Calculated properties

Within HSE06, Zn3Al5 (space group R-3m) is found to have a calculated E_gap of 0.00 eV.